DFT results

- (Zn, W) co-doped layered hexagonal AlN with 6.25% Zn and 2.08% W on the cation sites, layers held flat, stress-free, one quasi-random Al44Zn3WN48 cell: r2SCAN (remark: not checked against measurements) lattice constant a 3.303 Å, lattice constant c 4.195 Å
- (2×1)-reconstructed Si(100) surface with one Si–OH and one Si–H per dimer, all Si–OH on the same side of the row, O atom (in CH4O2S, which has no bond to the surface; bonded to H and S; donating an H bond to O) of reacted MeSO3H (split into CH4O2S (with no bond to the surface) and O (on Si)), coverage 0.85 per nm²: HSE06 ΔSCF on r2SCAN+rVV10 geometries (remark: its lab check passed, but had no case like this; other products may be lower) core-level O 1s binding energy (from the vacuum level of the adsorbate-free surface, calibrated to one measured line) 537.13 eV
- the aqueous half-reaction [Cu(C2H3N3)(H2O)5]²⁺ + e⁻ ⇌ [Cu(C2H3N3)(H2O)2]⁺ + 3 H2O, ligand, in any protonation state: 1,2,4-triazole: ωB97M-V/SMD//B3LYP-D4 with no outer waters and a literature proton hydration energy (remark: this method missed its lab check; the method's mean absolute error on like measurements is 0.49 V) standard reduction potential vs SHE 0.84 V
- an O vacancy near the interface of amorphous Al2O3 on amorphous SiO2, 2.1 Å into the amorphous Al2O3 from interface 2, at a site bonded to 3 Al: HISS (remark: one site in one model; includes a wider rearrangement of the stack; the same calculation in HSE06 missed its lab check) effective correlation energy U (charge 0) 2.65 eV
- Ge(111):H (1 H per top Ge), etch step (*Ge)3GeH + HF(g) → (*Ge)3GeF + H2(g) (HF replacing H), 1.25 nm² cell: r2SCAN+rVV10 (remark: its k-points omit Γ, so the gap may be too wide) lowest unoccupied level of the slab (after the step, with any gaseous product gone, relative to vacuum) -3.51 eV
- perovskite (SrTiO3)_8 containing 2 substitutional Zr at Ti positions, one quasi-random cell, stress-free, space group Cc, pseudocubic axes a ≤ b ≤ c, single domain at 0 K and fixed strain: r2SCAN+rVV10 with PBEsol's Born charges and ε∞ (remark: this method missed its lab check; a very soft mode makes the permittivity uncertain along one axis; functionals disagree over twofold along one direction; the cell is polar, so this may be a frozen ferroelectric's response; omits the quantum motion that keeps real SrTiO3 non-polar) mean static permittivity 150, static permittivity along a 200, static permittivity along b 200, static permittivity along c 50.1
- the reaction CH2C* → CHC* + H* on Ni/Si-terminated NiSi(111): optB88-vdW//rev-vdW-DF2 (remark: the same calculation in rev-vdW-DF2 missed its lab check) activation barrier from the adsorbed reactant 1.59 eV
- amorphous SiO2 with 4.1 OH per 100 Å² of surface, reaction O-[C3H9Si]* + HfCp(OMe)3 → O-Hf(C5H5)(OMe)2* + [C3H9Si]OMe (HfCp(OMe)3 = (cyclopentadienyl)trimethoxohafnium) at a full inhibitor layer of (dimethylamino)trimethylsilane (bound by SiMe3(NMe2) + H* → SiC3H9* + C2H7N; 2.8 per nm²), less one molecule per cell,, 1.45 nm² cell: r2SCAN+rVV10 (remark: an unconfirmed saddle; one patch of a glass that a learned potential made; the slab has a lower form) Bader charge of the reacting Si atom at the transition state 2.99 e, Bader charge of the reacting Hf atom at the transition state 2.57 e
- fourth transition state in the aqueous cleavage of the Si-N bond of Si(NHSiH3)3-NH2 (a cluster model of silicon nitride) by HF with H3PO4, 3 further explicit waters, etchant at 1 mol/L, its parts already together, associative path; at this point: Si-O breaks: B3LYP-D4/C-PCM Si-N distance (bond to the leaving group) 1.938 Å, magnitude of the imaginary frequency 48 cm-1
- a-InGaZnO4 (low density, 4.75 g/cc), O atom (bonded to 3 In and 1 Ga; to 3 In without the defect; 3.57 Å from the defect) at interstitial H (charge -1; as a hydroxyl; nearest metals Zn at 2.5 Å, In at 2.9 Å, Ga at 3.3 Å, Ga at 3.4 Å and Zn at 3.6 Å): LAK on r2SCAN geometries (remark: such values missed their lab check; a learned potential made the glass; it may ionize in a larger cell; metals trap two of the electrons, and in HSE06 such forms are almost never as stable as charge +1) quadrupole coupling C_Q of ¹⁷O 4.64 MHz
- AlMe3 adsorbed on Si0.5Ge0.5(100)-(2×1), with one Cl on each dimer atom, coverage 0.82 per nm², reacted: split into AlC2H6Cl (with Cl from the surface, on Cl) and CH3 (on Si), 1 Al-C bond opened: rev-vdW-DF2//r2SCAN+rVV10 (remark: not checked against measurements; one random arrangement of the alloy; counts from the monomer, though the vapour can be largely dimers; other products may be lower) reactive adsorption energy from the gas (negative if exothermic) -1.50 eV
- PSG with a 1:8 P:Si atomic ratio (modeled as Si32P4O74), reaction P-O + H2O → P-OH + H-O of one molecule with one P-O bond, at one 1.56 Å bond picked for a low transition state, with the attacked P bonded to 4 O, and the leaving O to 1 P and 1 Si at an angle of 153° to the bond: r2SCAN+rVV10 (remark: the glass is a bond-switching model) zero-point correction to the energy of the molecule beside the bond before it reacts (relative to the free gas and the empty glass) 0.11 eV, zero-point correction to the reaction energy (from the free gas and the empty glass) 0.11 eV